At the DFT (PBEsol) level, NiAgCu2 (space group R3m, no. 160) (remark: without LO-TO splitting) shows a highest zone-center phonon frequency of 282 cm-1. According to DFT (PBEsol), Mg5In6Al (space group Immm, no. 71) (remark: without LO-TO splitting) has a highest zone-center phonon frequency of 205 cm-1. At the DFT (PBEsol) level, FeNi2 (space group P-62m, no. 189) (remark: without LO-TO splitting) shows a highest zone-center phonon frequency of 308 cm-1. At the PET-MAD-S 1.6+D3(BJ) (machine-learned potential) level, Fr4RbBr5 (space group Immm, no. 71) (remark: doubtful: it relaxed to a cell whose proportions differ from the given one's by over 8%; without LO-TO splitting) shows a highest zone-center phonon frequency of 89 cm-1.